With r²SCAN+SOC, we obtain for CaPdPtGe2 (calcium palladium platinum germanide) [I-4m2, #119] a density of states within about 0.2 eV of the Fermi energy of 0.489 states/eV per atom.
With BEEF-vdW, we obtain for the point defect Fe_Pd^{0} (site 1 of 4) in Mg-Fe-Pd compound Mg2FePd9 [P4/mmm, #123] (48-atom cell, chemical potentials of the pure elements) (remark: doubtful: it includes the strain energy of another functional's geometry) a formation energy E_f of -0.18 eV.
Calculations on the (10-10) face of TiNi2Si6 (titanium nickel silicide) [P-3m1, #164] (t_film = 9.6 Å) with TM yield a density of states within about 0.2 eV of the Fermi energy of 0.405 states/eV per atom.
Calculations on the (0 0 1) face of Ag-Cu compound Ag2Cu7 [Immm, #71] (t_film = 12.5 Å) with r²SCAN yield an E_surf of 1.05 J/m2.
With HSE03, we obtain for a neutral As vacancy (site 4 of 6) in Al7PAs6 [R3m] (42-atom cell) (remark: doubtful) a calculated widest band gap in the vicinity of the Fermi level of 0.885 eV.
With r²SCAN+rVV10, we obtain for the point defect In_Au^{0} (11-fold site) in Co-Pd-Au-In compound CoPdAu2In [P3m1, #156] (30-atom cell, chemical potentials of the pure elements) (remark: doubtful: it includes the strain energy of another functional's geometry) a formation energy E_f of -0.07 eV.
With SOGGA, we obtain for the point defect W_Mo^{0} (6-fold site) in ordered W2.5Mo2.5Ge3 [P1, #1] (32-atom cell, chemical potentials of the pure elements) (remark: doubtful: it includes the strain energy of another functional's geometry) a formation energy E_f of 0.43 eV.
With OFR2, we obtain for the point defect V_Ge^{0} (site 3 of 4) in Ge4Bi3InTe10 [Pm, #6] (calculated in a cell of 36 atoms) (remark: doubtful: the average over energy may be far from the value at the Fermi level itself, and can even change the other way) a density of states within about 0.4 eV of the Fermi energy of 0.302 states/eV per atom.